Simulation summary

| Compound | Symmetry | System | Method | Remark | Result |
|---|---|---|---|---|---|
| Mg2Mn4Se4TeS | Cm | - | HSE06 | doubtful: it includes the strain energy of another functional's geometry | formation enthalpy -1.1 eV atom⁻¹ |
| Ge3SeTe2 | P3m1 | - | WC | - | hole conductivity effective mass (directional harmonic mean) 0.309 mₑ |
| monoclinic Cl2 O1 Se1 | P2₁/m | pressurized to 1.5 GPa | r2SCAN+D3(BJ) | - | V/N 22 Å³ per atom |
| MoWO6 | P4mm | -1.6% uniaxial strain along [110] | r2SCAN | doubtful | electron effective mass 0.27 mₑ |
| marcasite FeS₂ | - | uniaxial [010] strain of +1.2% | r2SCAN | - | theoretical band gap Eg 1.3 eV |
| wolframite InNbO₄ | - | uniaxial [010] strain of +1% | HSE06 | - | strong-absorption onset (α = 10 μm⁻¹) 5.210 eV; reflectance at 589 nm 13.47 %; index of refraction at 589 nm 2.160; extinction coefficient κ (λ = 589 nm) 0.000; index of refraction at 193 nm 2.574; extinction coefficient κ (λ = 193 nm) 1.458 |
| Co7Sn | Fm-3m | - | LDA | - | magnetic moment per atom 1.1 μB/atom |
| cubic C₄H₁₂Br₄FeAs | F4̄3m | - | HSE06+D3 | - | unit-cell edge length a 11.17 Å; mass density 2.433 g/cm^3; average nearest-neighbor distance 1.411 Å; minimum first-shell distance around H 1.089 Å; maximum first-shell H–neighbour separation r_max 1.089 Å |
| tetragonal Ge1 Hf2 O8 Si1 | I4̄ | +0.5% biaxial strain parallel to (001) | PBEsol | doubtful | hole conductivity effective mass (directional harmonic mean) 1.434 mₑ |
| Ni7Cu3 | C2/m | - | PBEsol | - | mean density of states in a window of roughly ±0.2 eV centred on EF 1.213 states/eV per atom; spin polarisation of the electronic states near the Fermi level -58.83 %; maximum site-projected spin moment 0.463 μ_B |
| In3GaTa4O16 | C2 | - | r2SCAN | - | electron effective mass 1.05 mₑ |
| rhombohedral Al3 In2 N5 | R3m | - | MACE-MPA-0 (machine-learned potential) | - | V/N 13 Å³ per atom |
| monoclinic Co2 Ti5 | C2/c | - | r2SCAN+rVV10 | - | formation enthalpy -0.1 eV atom⁻¹ |
| Sc2InGa2N5 | P-1 | P-1 order with 44% unlike pairs | PET-OMAD-S (machine-learned potential) | - | V/N 11 Å³ per atom |
| Sc2IrCoGa4 | Amm2 | +2% biaxial strain in the (001) plane | BLYP | doubtful: the average over energy may be far from the value at the Fermi level itself, and can even change the other way | mean density of states in a window of roughly ±0.2 eV centred on EF 0.674 states/eV per atom |
| CrO | P42/mmc | - | PBEsol | not the ground state | mean density of states in a window of roughly ±0.2 eV centred on EF 0.580 states/eV per atom; ⟨vF⟩ 2.820 10⁵ m/s; spin polarisation of the electronic states near the Fermi level 40.89 %; maximum site-projected spin moment 2.405 μ_B |
| triclinic C₄H₁₂F₄O₂Se₂Sn₂ | P1̄ | uniaxial [100] strain of +1.2% | r2SCAN+D3(BJ)-ATM | doubtful | electron effective mass 2.04 mₑ |
| hexagonal K2 O4 Pb1 Sn1 | P6̄m2 | - | PBEsol | - | V/N 20 Å³ per atom |
| Ru4NiCu3Al8 | Amm2 | +1% biaxial strain in the (010) plane | BEEF-vdW | - | mean density of states in a window of roughly ±0.4 eV centred on EF 0.346 states/eV per atom |
| triclinic Al5 Co2 Cu2 Ni1 | P1̄ | - | MACE-MPA-0 (machine-learned potential) | - | bulk modulus 161 GPa |
| HfNbSi2C4 | P3m1 | - | LAK | - | formation enthalpy -0.1 eV atom⁻¹ |
| K2PdS2 | Immm | - | LDA (VWN) | - | theoretical minimum direct energy gap 1.468 eV |
| tetragonal Nb1 Ni6 Si1 | P4/mmm | - | PET-OMat-S (machine-learned potential) | - | lowest zone-center optical phonon frequency (negative if imaginary) 145.8 cm-1 |
| cubic Ba2 O6 Se1 Zn1 | Fm3̄m | - | PBEsol | - | V/N 13 Å³ per atom |